First-principles data

At the PET-OMat-S (machine-learned potential) level, Mn2Fe3 (Fmmm, no. 69) (under 3 GPa) shows a lowest optical phonon at the zone centre (negative if imaginary) of 56.72 cm⁻¹.
According to r2SCAN-L, FrPtF6 (R-3m) has an energy of formation of -1.8 eV/atom.